Computed values

Formula; Space group; System; Functional; Result
Sn2InCuO6; Pmm2, no. 25; uniaxial strain ε = -2.4% along [001]; MACE-MPA-0 (machine-learned potential); "energy relative to the unstrained cell 2.203 meV/atom; uniaxial stress, positive in tension -1.977 GPa"
wurtzite aluminum antimonide; P6_3mc, no. 186; uniaxial strain ε = -0.75% along [0001]; PET-OMat-S (machine-learned potential); "energy relative to the unstrained cell 0.472 meV/atom; uniaxial stress, positive in tension -0.677 GPa"
ordered Hg0.5Zn0.5S; Cm, no. 8; (010) in-plane biaxial strain of +1.5%, no out-of-plane cell relaxation; Stillinger-Weber (force field); "energy relative to the unstrained cell 5.406 meV/atom; mean in-plane stress, positive in tension 2.510 GPa"
PdBa4O6; R-3c, no. 167; (10-10) in-plane biaxial strain of +2.4%, no out-of-plane cell relaxation; MACE-MPA-0 (machine-learned potential); "energy relative to the unstrained cell 9.191 meV/atom; mean in-plane stress, positive in tension 3.043 GPa"